With PBE0-1/3, we obtain for Ba₂PdPtS₁₂ (space group No. 2) (remark: doubtful: it includes the strain energy of another functional's geometry) an excess enthalpy over a mechanical mixture of P1̄ BaPtS₆ and P1̄ BaPdS₆ of 0.330 meV per atom.